{"formula": "pristine Ru(0001)", "case": "ordered monolayer of the alkyne C14H26 (R-C≡CH → RCC* + ½ H2, R = dodecyl)", "xc": "BEEF-vdW on rev-vdW-DF2 geometries", "remark": "not checked against measurements; a small difference, which magnifies errors", "grafting energy per additional molecule between grafting densities of 3.97 and 4.54 nm⁻² (negative = favourable) [eV]": -2.4, "grafting energy per additional molecule between grafting densities of 4.54 and 5.29 nm⁻² (negative = favourable) [eV]": -3.1}